| formula | symmetry | functional | constant-volume temperature coefficient of the bandgap at 300 K [meV/K] | fixed-lattice el-ph contribution to ΔE_g(ZPR) [meV] | constant-volume vibrational band-gap renormalisation at 300 K [meV] |
|---|---|---|---|---|---|
| NaBa3NbO6 | R-3c | DFT-r2SCAN | -0.71 | -531 | -645 |